Computed values

[hybrid DFT (HSE06)] SiO2 on the polar faces of 4H-SiC (model 4), Si atom (bonded to 4 C at 1.87 to 1.92 Å; 2.9 Å from the defect's centre; 3.2 Å into the 4H-SiC from the interface at the Si face (0001) of 4H-SiC) at a regular C-C bond with added O (charge 0; 0.5 Å into the 4H-SiC from the interface at the Si face (0001) of 4H-SiC) in a stack (remark: one small model of the interface; a bond of the stack has broken; the named bond stays whole, and another breaks): ground-state IAO charge of Si = 1.04 e
[hybrid DFT (HSE06)] HfO2 layer on the (001) surface of silicon, Si atom (bonded to 1 O at 1.60 Å, 1 F at 1.67 Å and 2 Si at 2.33 to 2.36 Å; bonded to the added F; 0.5 Å into the Si from the interface) at an O vacancy with added F (charge +1; 0.5 Å into the amorphous HfO2 from the interface) in a stack (remark: one small model of the interface): ground-state IAO charge of Si = 1.07 e
[hybrid DFT (HSE06)] SiO2/Si3N4 stack, Si atom (bonded to 4 N at 1.71 to 1.84 Å; 3.1 Å from the defect's centre; 6.9 Å into the amorphous Si3N4 from the other interface) at an N vacancy (charge -2; spin moment 1 μB; 4.6 Å into the amorphous Si3N4 from the interface) in a stack (remark: one small model of the interface; atoms move off their sites): ground-state IAO charge of Si = 1.50 e